We ran vdW-DF-C09 on Mg2Cd4ZnS7 [R3m] (remark: doubtful: it includes the strain energy of another functional's geometry) and found that its ΔE_f is -1.0 eV atom⁻¹. When AlSiS [R-3m] (+1.5% biaxial strain in the (0001) plane, other dimensions held) is calculated with r²SCAN+D3(BJ), the avg. NN distance r_NN is 2.340 angstrom, the smallest first-neighbour distance of aluminum is 2.353 angstrom and the maximum first-shell bond length around aluminum is 2.423 angstrom. We ran PET-OMAD-S (machine-learned potential) on K2CdBr2Cl2 [C2/m] (-1.5% biaxial strain in the (001) plane) and found that its lowest zone-centre optic mode frequency (negative when imaginary) is 51.00 cm^-1. When VPd7 [I4/mmm] (-1% uniaxial strain along [110]) is calculated with PBEsol, the calculated energy band gap is 0.0 eV. We ran PET-OMAD-S (machine-learned potential) on Na2HgGeSe4 [I-42m] and found that its elastic stiffness constant C44 is 7.85 GPa, its ν_VRH is 0.329, its isotropic aggregate V_P is 2.781 km s⁻¹, its polycrystalline shear wave velocity is 1.406 km s⁻¹ and its elastic Debye temperature θ_D is 163.5 K. We ran PET-MAD-S 1.6 (machine-learned potential) on PtRh2Cd [Cmmm] (remark: without LO-TO splitting) and found that its maximum zone-center phonon frequency (no LO-TO splitting) is 240 cm^-1. When NbPt2 [I4/mmm] is calculated with r2SCAN, the density ρ is 16.46 g cm⁻³, the avg. NN distance r_NN is 2.750 angstrom, the lattice constant a is 3.399 angstrom, the c-axis length is 8.438 angstrom and the avg. NN distance at the Nb site (10 neighbors) is 2.783 angstrom. When CaLa2AgAl3Ge2 [Amm2] is calculated with r2SCAN, the electron-phonon resistivity at 300 K is 138 μΩ·cm. We ran PET-OMat-S (machine-learned potential) on YCu2Al3 [P6/mmm] and found that its lowest zone-centre optic mode frequency (negative when imaginary) is 124.0 cm^-1. When BaLuF5 [P4/mmm] is calculated with PBEsol, the lowest zone-centre optic mode frequency (negative when imaginary) is 79.81 cm^-1, the mean high-frequency relative permittivity is 2.764, the long-wavelength refractive index n_∞ averaged over polarisation directions is 1.663 and the optical anisotropy Δn (n_e − n_o) is -0.027. When WMnMoAl [F-43m] is calculated with SCAN, the magnetic moment is 0.8 μB per atom. When kesterite-type Li2CuPS4 is calculated with TASK (remark: doubtful), the direction-averaged hole mass m_h (harmonic mean) is 1.968 m_0. When LaIrAs [I4_1md] is calculated with r2SCAN, the lattice constant a is 4.220 angstrom, the c-axis length is 14.93 angstrom, the density ρ is 10.15 g cm⁻³, the avg. NN distance r_NN is 2.710 angstrom, the smallest first-neighbour distance of arsenic is 2.459 angstrom and the maximum first-shell bond length around arsenic is 2.468 angstrom. We ran SG4 on ordered In0.5Al0.5S [C2/c] (on the lattice of InAlSe2) and found that its lowest zone-centre optic mode frequency (negative when imaginary) is 21.41 cm^-1. When Ta4C [I4_1/amd] is calculated with PBEsol, the electronic density of states near the Fermi level (within about 0.2 eV) is 0.517 states/eV per atom. We ran r2SCAN on Ta2Zr2VN5 [P-6m2] and found that its volume is 11 A^3/atom. We ran PBEsol on ordered Hf0.5Ti1.5Zn [P-3m1] (remark: doubtful) and found that its magnetic moment is 0.1 μB per atom. When NbPt2S3Se3 [Cm] is calculated with r²SCAN+D3(BJ), the density ρ is 7.234 g cm⁻³, the avg. NN distance r_NN is 2.423 angstrom, the lattice constant a is 18.15 angstrom, the lattice constant b is 3.547 angstrom, the c-axis length is 5.821 angstrom and the cell angle beta (conventional cell) is 91.33 deg. When ScCoC2 [Amm2] is calculated with HSE06, the calculated energy band gap is 0.0 eV. We ran WC on ordered CdGe0.5Si0.5P2 [I-4] and found that its volume is 22 A^3/atom. We ran PBEsol on Ti2NbN3 [Immm] and found that its lowest zone-centre optic mode frequency (negative when imaginary) is 130.4 cm^-1. We ran PBEsol on Mn2CoGe [F-43m] (+0.75% uniaxial strain along [001]) (remark: doubtful) and found that its volume is 11 A^3/atom. We ran DD-RSH-CAM on TlNbO4 [Pnc2] (on the lattice of InNbO4) and found that its calculated energy band gap is 4.6 eV. We ran r²SCAN+SOC on TiIrRhCd [I-4m2] (on the lattice of TiIrRhIn) and found that its electronic density of states near the Fermi level (within about 0.2 eV) is 0.420 states/eV per atom and its Fermi-surface average of v_F is 5.527 10⁵ m/s.